Task: estimate the ωB97M-V/C-PCM//B3LYP-D4 result for the aqueous cleavage of the Si-H bond of Si(OSiH3)3-H (a cluster model of silicon's native oxide) by water (helped by H3PO4) (3 added explicit waters, c(etchant) = 1 mol/L, along the associative path) (remark: this method missed its lab check).
Answer: maximum Gibbs energy rise from the reactants or any minimum to a later transition state at 25 °C 112.8 kJ mol⁻¹ and common logarithm of the transition-state theory (TST) rate per bond per second in 1 molar etchant at 25 °C -7.0

Task: estimate the r2SCAN result for an In atom (bonded to 5 O; 3.10 Å from the defect) at interstitial H (charge -1; as H on metal; nearest metals Ga at 1.8 Å, In at 2.0 Å, Zn at 2.5 Å, In at 3.1 Å and Ga at 3.2 Å) in amorphous oxide with a metal composition of In:Ga:Zn = 2:1:1 (remark: such values missed their lab check, which had only other elements; a learned potential made the glass; usually not the lowest form at this charge; the sign means little, as η is near 1).
Answer: ¹¹⁵In NMR quadrupolar coupling parameter C_Q -218 MHz and EFG asymmetry parameter η 0.99

Task: estimate the PBE0-D3(BJ)/SMD//B3LYP-D4 result for In-P bond oxidation in an aqueous medium with H2O2 as the oxidizing agent (InP represented by an InCl2(H2O)-PH2 cluster) (microsolvated by 3 additional H2O, etchant at 1 M, multistep oxidative route, not the lowest identified) (remark: this method missed its lab check; the metal has fewer neighbors than in many solids, so may react far more easily than its film; the metal may hold too few waters; ωB97M-V's barriers on metals are below measured ones).
Answer: maximum Gibbs energy rise from the reactants or any minimum to a later transition state at 25 °C 98.7 kJ mol⁻¹

Task: estimate the PBEsol result for Cl at the Σ11 (113)[1-10] symmetric tilt grain boundary in fcc Cu (1.18 solute atoms per nm²) (remark: the same calculation in r2SCAN missed its lab check).
Answer: solute segregation energy from its most stable site in bulk Cu to the most favourable segregation site (negative for exothermic segregation) -0.46 eV

Task: estimate the HSE06 (partly with r2SCAN force constants) + T-matrix and Boltzmann transport result for C at the O position in tetragonal rutile tin(IV) oxide (q = +4, C relaxed off-site to a vacancy–interstitial-like geometry, no electron–phonon scattering, defect density 1e20 cm⁻³) (remark: the same calculation in r2SCAN missed its lab check on dopants that give free carriers; the defect's scattering is probably a little low; rough, as a distortion around the defect is nearly unstable).
Answer: mean phonon scattering rate at 1.5 THz due solely to defect-induced IFC changes 36 ns⁻¹, mean phonon scattering rate at 2 THz due solely to defect-induced IFC changes 220 ns⁻¹, mean phonon scattering rate at 3 THz due solely to defect-induced IFC changes 230 ns⁻¹, mean phonon scattering rate at 4 THz due solely to defect-induced IFC changes 170 ns⁻¹, mean phonon scattering rate at 6 THz due solely to defect-induced IFC changes 200 ns⁻¹ and mean phonon scattering rate at 8 THz due solely to defect-induced IFC changes 190 ns⁻¹

Q: What does rev-vdW-DF2 give for SiIN(CH3)2 adsorbed on Si-terminated Mo3Si(110)?
A: The shortest interfacial N–Mo bond, adsorbate N to surface Mo is 2.37 angstrom, the shortest bond from adsorbate Si to surface Si is 2.35 angstrom, the shortest interfacial Si–Mo bond, adsorbate Si to surface Mo is 2.47 angstrom, the max. C-N bond length (adsorbate) is 1.49 angstrom, the d_N–Si of the adsorbed species is 1.84 angstrom and the d_Si–I of the adsorbed species is 2.52 angstrom.

Task: estimate the rev-vdW-DF2 result for SiHCl3* → SiHCl2* + Cl* on Ir(111) (remark: this method missed its lab check; it probably has a faster way to split; the saddle is mainly another motion than the bond's breaking).
Answer: forward activation barrier from the adsorbed reactant 0.49 eV and TS energy vs. gas-phase reactant 0.03 eV

Task: estimate the RPBE result for B on Ge's site next to interstitial H in diamond-cubic Ge (space group Fd-3m) (at the measured lattice, charge 0, C3v symmetry, local vibrational mode: the 2nd highest of 4, 2-fold degenerate).
Answer: harmonic frequency calculated in the 64-atom host supercell with one k-point 607 cm⁻¹

Q: What does r2SCAN+rVV10 with spin–orbit coupling give for CO on Se's site in free-standing monolayer 2H-WSe2 (remark: such values missed their lab check)?
A: The (0/−1) level relative to the valence band maximum is 0.76 eV, the (0/−1) level's depth below the conduction band minimum is 0.65 eV, the CTL (0/-1) w.r.t. vacuum is -4.33 eV, the (−1/−2) level relative to the valence band maximum is 1.94 eV, the (−1/−2) level's depth below the conduction band minimum is -0.53 eV and the CTL (-1/-2) w.r.t. vacuum is -3.15 eV.

Task: estimate the transition-state theory on HSE06-D3(BJ)//r2SCAN+rVV10 result for the reaction Ru(tmm)(CO)3 → Ru(tmm)(CO)2* + CO (Ru(tmm)(CO)3 = tricarbonyl(trimethylenemethane)ruthenium) at a full inhibitor layer of (dimethylamino)trimethylsilane (bound by SiMe3(NMe2) + H* → SiC3H9* + C2H7N; 2.5 per nm²) on amorphous HfO2 with 6.7 OH/nm² (supercell area 1.19 nm², p_gas = 10 Pa) (remark: not checked against measurements; a higher saddle may lie on the way; an unconfirmed saddle; one patch of a glass that a learned potential made; with estimated vibrations).
Answer: Ea(from adsorbed state, 250 °C) in the Arrhenius rate law 3.08 eV, base-10 logarithm of the unimolecular rate constant from the adsorbed state in s⁻¹ at 250 °C -16.5, log kb (base 10, backward reaction, s⁻¹) at 250 °C 6.4 and decadic logarithm of the reaction probability per incident molecule at 250 °C -27.7

Q: What does PBEsol ΔSCF on r2SCAN+rVV10 geometries give for a surface O atom (bonded to 2 Al, and to Si of the adsorbate; 0.2 Å above the adsorbate-free surface's top heavy atom) beside intact adsorbed SiH2(NEt2)2 on clean α-Al2O3(0001) surface (at a coverage of 0.73/nm²) (remark: its lab check passed, but had no case like this; partly dissociated, with a bond stretched by over 18%)?
A: The O 1s XPS binding energy referred to the vacuum level of the surface before adsorption and calibrated to a single measured peak is 536.80 eV and the O 1s core-level shift with respect to the substrate line is 1.33 eV.

Task: estimate the r2SCAN+rVV10 with spin–orbit coupling result for Se-for-N substitution in a suspended h-BN monolayer (remark: such values missed their lab check).
Answer: (+1/0) level relative to the valence band maximum 2.50 eV, CTL (+1/0) w.r.t. vacuum -3.54 eV, (0/−1) level relative to the valence band maximum 3.98 eV and CTL (0/-1) w.r.t. vacuum -2.06 eV

Q: What does ωB97X-D3(BJ) give for gaseous C6HF5⁻ (doublet, anion of: pentafluorobenzene)?
A: The zero-point energy is 1.533 eV.

Q: What does PBEsol on r2SCAN+rVV10 geometries give for a (110) superlattice of perovskite SrTiO3 and LaScO3 (1 and 1 cation planes in turn, stress-free, space group P21, pseudocubic axes a ≤ b) (remark: not checked against measurements)?
A: The mean Born effective charge Z*aa of O is -2.83 e, the avg. O Born effective charge (BEC, bb component) is -2.93 e and the mean cc component of the Born effective charge tensor of O is -2.77 e.

Task: estimate the RPBE//r2SCAN+rVV10 result for the reaction Al (adatom) + Ga (top layer) → Al (top layer) + Ga (adatom) (an adatom's exchange into the top layer) on clean GaN(10-10) (1.32 nm² cell) (remark: not checked against measurements).
Answer: E_act 1.01 eV and barrier for the reverse reaction 2.74 eV

Task: estimate the HSE06 (relaxed in HSE06) result for F on O's site in amorphous In-Ga-Zn oxide (In:Ga:Zn = 2:1:3) (at an O site originally bonded to In at 2.05 Å, Zn at 2.16 Å, In at 2.28 Å, In at 2.29 Å, Fermi level at the conduction band minimum, against ½F2 and ½O2) (remark: a learned potential made the glass; not checked against measurements; one site in one model; the ion has left its site, so it's more like an interstitial near a neutral vacancy).
Answer: E_f (q = -1) 1.20 eV

Q: What does r2SCAN give for Bi at the Si position in alpha-quartz silicon(IV) oxide (space group #154) (q = +1) (remark: such values missed their lab check)?
A: The initial-state O 1s BE shift vs. the perfect crystal (avg. of 4 atoms, 2.0 Å from defect center) is 2.16 eV, the initial-state shift in O 1s core-electron binding energy (ΔCEBE) from its perfect-crystal value, for a single atom 3.4 Å from the defect center is 1.10 eV, the initial-state O 1s core-level binding-energy shift relative to the perfect crystal, averaged over 2 atoms 3.5 Å from the defect center (3rd highest value among 3 site types at that distance) is 0.88 eV, the O 1s binding-energy shift from the defect-free crystal in the initial-state approximation (average of 2 atoms 3.5 Å from the defect center, 2nd highest shift of 3 distinct groups at that distance) is 1.02 eV, the oxygen 1s initial-state core-level shift (CLS) in binding energy with respect to the pristine crystal, for the one atom with the highest value among 3 inequivalent types 3.5 Å from the center of the defect is 1.07 eV and the initial-state shift in O 1s core-electron binding energy (ΔCEBE) from its perfect-crystal value, for a single atom 4.0 Å from the defect center is 0.89 eV.

Task: estimate the RPBE//rev-vdW-DF2 result for Mo(CH2CHCH2)(CO)* → Mo(CH2CHCH2)* + CO* on Mo(321) (remark: the saddle has no imaginary mode on a rigid slab).
Answer: forward activation barrier from the adsorbed reactant 0.73 eV

Task: estimate the r2SCAN result for an O atom (bonded to 2 Ga and 1 Zn; 2.74 Å from the defect) at an O vacancy (charge 0; the missing O was bonded to 3 In and 1 Ga; nearest metals Ga at 1.7 Å, In at 2.2 Å, In at 2.5 Å, In at 2.6 Å and Zn at 3.1 Å) in amorphous oxide with a metal composition of In:Ga:Zn = 1:3:2 (remark: not checked against measurements; a learned potential made the glass; with the core hole its sign may differ).
Answer: initial-state O 1s binding energy relative to the average for oxygen in the defect-free film -0.08 eV and change in the atom's initial-state O 1s binding energy on introducing the defect -0.22 eV

Task: estimate the r2SCAN-D4//ωB97X-D3(BJ) result for gaseous AcOEt (name: ethyl acetate) (remark: not checked against measurements; not a one-electron transition, so may not be a spectrum's first strong band; the ion is at best metastable).
Answer: anion VDE (anion is a weakly bound complex of fragments) 3.18 eV

Q: What does PBEsol give for YHg (space group Pm-3m) (r2SCAN structure)?
A: The product of bulk resistivity and electron mean free path, ρ₀λ, for constant mean free path is 12.3 ×10⁻¹⁶ Ω m².

Task: estimate the rev-vdW-DF2 result for the reaction Al(CH3CH(CH2)CH3)* + H* → Al* + CH3CH(CH3)CH3* on Al-terminated Al3Ti(110) (remark: this method missed its lab check).
Answer: activation barrier with respect to the separately adsorbed reactants 1.73 eV

Task: estimate the r2SCAN result for an O atom (bonded to 4 In; 3.79 Å from the defect) at an O vacancy holding two H (charge 0; as two H on metals; the missing O was bonded to 3 In; nearest metals In at 1.7 Å, In at 2.3 Å, In at 2.3 Å, In at 3.1 Å and In at 3.6 Å) in amorphous In-Ga-Zn oxide (In:Ga:Zn = 10:1:1) (remark: not checked against measurements; a learned potential made the glass; with the core hole its sign may differ).
Answer: initial-state O 1s binding energy relative to the average for oxygen in the defect-free film 0.12 eV and change in the atom's initial-state O 1s binding energy on introducing the defect 0.09 eV

Task: estimate the optB88-vdW//r2SCAN+rVV10 result for the reaction N-[C4H8O]* + Hf(OtBu)4 → N-Hf(OtBu)3* + [C4H8O]OtBu* (Hf(OtBu)4 = tetrakis(tert-butoxo)hafnium) at a full inhibitor layer of butanal (bound by butanal → C4H8O*; 0.9 per nm²) on a-Si3N4 with 4.3 NH2/nm² and 4.3 NH/nm² (1.16 nm² periodic slab model) (remark: not checked against measurements; its edge-sharing tetrahedra may be unusually reactive; one patch of a glass that a learned potential made; the slab has a lower form).
Answer: final-state energy with products adsorbed, relative to reactants at infinite separation -0.34 eV

Q: What does r2SCAN give for interstitial H in a non-crystalline In-Ga-Sn mixed oxide (In:Ga:Sn = 4:1:1 by moles of metal) (hydroxyl form, q = -1, O bound to Sn/In at 2.05/2.30 Å, next-closest O to H 1.8 Å away) (remark: a learned potential made the glass; this method's wavenumbers just missed their lab check)?
A: The harmonic wavenumber of the O–H stretching mode is 3306 cm⁻¹, the O-H bond length is 0.986 angstrom and the Bader charge of H is 0.60 e.

Q: What does scalar-relativistic r2SCAN give for a single gas-phase pair of neutral Cl and Au atoms (best candidate found for the electronic ground state)?
A: The highest occupied molecular orbital energy at a separation of 0.7 Å is -3.05 eV, the highest occupied molecular orbital energy at a separation of 0.8 Å is -5.27 eV, the highest occupied molecular orbital energy at a separation of 0.9 Å is -6.93 eV, the highest occupied molecular orbital energy at a separation of 1 Å is -6.81 eV, the highest occupied molecular orbital energy at a separation of 1.1 Å is -6.45 eV and the highest occupied molecular orbital energy at a separation of 1.2 Å is -6.24 eV.

Q: What does r2SCAN+rVV10 give for the reaction Si-H + NH3 → Si-NH2 + H2 of one molecule with one Si-H bond in hydrogenated amorphous silicon carbonitride (SiCN:H) with 39% H (modelled as Si36N22C28H54) (at one 1.49 Å bond picked as typical, with the attacked Si bonded to 1 H and 3 C, and the leaving H to 1 Si) (remark: this method missed its lab check on reaction energies; the glass is a bond-switching model)?
A: The ΔE_rxn (vs. free molecule + empty glass, by-product removed to the gas phase, negative = favourable) is -0.47 eV.

Q: What does r2SCAN on r2SCAN+rVV10 geometries give for a surface In atom (bonded to 4 P; 1.6 Å below the surface's top heavy atom; one of 8 alike) of InP(100)-(2×2), ending in P dimers with one H each?
A: The net Bader charge of the indium atom in the ground state is 0.89 e and the Bader atomic charge q(In) in the core-hole final state, hole charge counted is 1.00 e.

Q: What does r2SCAN give for the complex formed by a Ga-site vacancy and Hf at the In position in monoclinic indium gallium zinc oxide (space group #10) (Ga and Zn ordered in rows, charge -2, on the In site with 6 O at 2.15 to 2.21 Å, atom: Hf with 7 O at 1.97 to 2.41 Å, part of the defect)?
A: The net Bader charge on Hf in the ground state is 2.62 e.

Task: estimate the r2SCAN+rVV10//rev-vdW-DF2 result for the reaction AlCl* + H* → Al* + HCl* on Al-terminated θ-CuAl2(001) (remark: the same calculation in rev-vdW-DF2 missed its lab check; only an estimate, as no saddle converged; the top lies below the separated reactants or products).
Answer: activation barrier with respect to the separately adsorbed reactants 1.21 eV

Q: What does r2SCAN+rVV10//rev-vdW-DF2 give for solid Ga2(C2H7N2)2H4 (C2H7N2 has SMILES CN(C)[NH-]) (molecular crystal, space group Cc, 2 formula units per primitive cell) (remark: the same calculation in rev-vdW-DF2 missed its lab check on differences between like compounds; melting and decomposition are ignored)?
A: The log10(p_vap/Pa) at 25 °C is -1.3, the log10(p_vap/Pa) at 75 °C is 1.2, the log10(p_vap/Pa) at 125 °C is 3.0 and the sublimation temperature at 1 Torr vapor pressure is 371 K.

Task: estimate the r2SCAN on HSE06 geometries result for the complex formed by O in an interstitial position and Cl at the C position in 4H-carborundum (4H polytype, charge 0, spin 1/2, on the quasi-cubic site of C, about Cs symmetry, nucleus: Si with 4 C at 1.90 to 1.91 Å, 3.38 Å from the atom with the most spin) (remark: the isotropic part lacks core polarization).
Answer: isotropic hyperfine constant a(²⁹Si) -55.8 MHz and anisotropic HF interaction constant b for ²⁹Si (defined by A∥ = a + 2b) -2.35 MHz